Computed values

a CuInSSe(010) slab [Cc] (4.0 Å film) was studied in DFT (PBEsol), where its ionization energy equals 5.41 eV.